{"formula": "Cs2SrSn2Se4", "sg": "C2/m, No. 12", "xc": "SG4", "hole effective mass mh* harmonically averaged over directions [m_e]": 0.526}